Compound, System, Theory, Remark, Result
Cu on a Si site at the Σ5 (310)[001] symmetric tilt grain boundary of CaF2-type CoSi2, one impurity atom per 0.89 nm², DFT-r2SCAN, not checked against measurements, "segregation energy at the most stable site, relative to a substitutional site in bulk CoSi2 (negative = favorable segregation) -1.27 eV"
Ti substituting for Co at the coincidence interface of Si-terminated CoSi2(111) with Ta-terminated WC-type TaN(0001), "substituting for Co 1.2 Å from the interface plane, one solute atom per 0.86 nm², matched at 7:12 surface cells, rotated by 10.9°, TaN strained by -2.2% and -2.2%", DFT-r2SCAN, "not checked against measurements; an idealized interface, with no sites tried inside the TaN", E_seg relative to a substitutional site in bulk CoSi2 (negative if bound) -0.03 eV
"Sb on an interfacial Si site (coincidence interface, Si-terminated CoSi2(111) / β-Si3N4(0001))", "Γ = 1/0.49 atoms/nm², 4:1 interface supercell, twisted by 0°, Si3N4 lattice strained -1.2% and -1.2%", DFT-r2SCAN, "not checked against measurements; an idealized interface, with no sites tried inside the Si3N4", "segregation energy at the most stable site, relative to a substitutional site in bulk CoSi2 (negative = favorable segregation) -0.22 eV"